Computed values

Compound & Space group & Method & Shortest Cu–O bond length [angstrom] & Shortest Ni–O bond length [angstrom] & Shortest Bi–O bond length [angstrom] \\
\hline
BiCu3Ni4O12 & Im-3 & r²SCAN+U & 1.86 & 1.94 & 2.57 \\